Calculated properties

Formula & Symmetry & System & Functional & Result & measured \\
\hline
monoclinic K$_2$Ag$_3$Ca$_3$Br$_{11}$ & Cm, No. 8 & - & r2SCAN+rVV10 & theoretical density 4.21 g cm⁻³; formation energy with respect to competing phases 20 meV per atom; cohesive energy 3.44 eV per atom & - \\
tetragonal CdBeTe$_2$ & I-42d, No. 122 & - & DFT-r2SCAN & theoretical density 5.55 g cm⁻³; formation energy with respect to competing phases 23 meV per atom; cohesive energy 2.85 eV per atom & - \\
LiLaS2 & R-3m & - & r2SCAN+rVV10 & theoretical density 2.89 g cm⁻³; cohesive energy 4.95 eV per atom & - \\
Cu2ZrS3 & C2/c & - & DFT-r2SCAN & theoretical density 4.61 g cm⁻³; formation energy with respect to competing phases 94 meV per atom; cohesive energy 4.66 eV per atom & - \\
monoclinic Li$_3$NpO$_5$ & C2/m, No. 12 & - & r2SCAN+rVV10 & theoretical density 5.07 g cm⁻³; formation energy with respect to competing phases 158 meV per atom; cohesive energy 5.07 eV per atom & - \\
rock-salt SrSe & Fm-3m & - & DFT-r2SCAN & theoretical density 4.48 g cm⁻³; formation energy with respect to competing phases -511 meV per atom; cohesive energy 4.54 eV per atom & density = 4.54 g/cm³, cohesive energy = 776 kJ/mol (heats of formation) \\
tetragonal ThZr$_3$Sb & I4/mmm, No. 139 & spin-unpolarized & r2SCAN+rVV10 & theoretical density 8.13 g cm⁻³; cohesive energy 5.90 eV per atom; density of states at the Fermi energy 0.79 per eV per atom & - \\
tetragonal Np$_2$Cu$_4$As$_5$ & I4/mmm, No. 139 & - & DFT-r2SCAN & theoretical density 9.19 g cm⁻³; cohesive energy 4.08 eV per atom; density of states at the Fermi energy 0.42 per eV per atom & - \\
UOS & P4/nmm & - & DFT-r2SCAN & theoretical density 9.50 g cm⁻³; cohesive energy 6.55 eV per atom & density = 9.644 g/cm³ (tetragonal) \\
SmPtSi3 & I4mm & - & DFT-r2SCAN & theoretical density 8.09 g cm⁻³; formation energy with respect to competing phases 57 meV per atom; density of states at the Fermi energy 0.29 per eV per atom & - \\
ThHCl & R-3m & - & r2SCAN+rVV10 & theoretical density 7.54 g cm⁻³; cohesive energy 4.69 eV per atom; density of states at the Fermi energy 0.34 per eV per atom & - \\
rhombohedral Sr$_2$NI & R-3m, No. 166 & - & r2SCAN+rVV10 & theoretical density 4.94 g cm⁻³; formation energy with respect to competing phases -82 meV per atom; cohesive energy 3.88 eV per atom & - \\